| crystal | system | functional | remark | initial-state Ga 1s core-level binding energy shift relative to the Ga average in the defect-free film [eV] | defect-induced initial-state shift in the Ga 1s binding energy of the same atom [eV] |
|---|---|---|---|---|---|
| amorphous InGaZnO4 (cooled at 3 K/ps) | Ga atom (bonded to 4 O; 2.89 Å from the defect) at interstitial H (charge -1; as H on metal; nearest metals Ga at 1.6 Å, Zn at 1.8 Å, Zn at 2.5 Å, Ga at 2.6 Å and Zn at 2.7 Å) | r2SCAN | not checked against measurements; a learned potential made the glass; usually not the lowest form at this charge; without the cell's charged background, about 0.2 eV higher per unit of positive charge; with the core hole its sign may differ | -0.72 | -0.06 |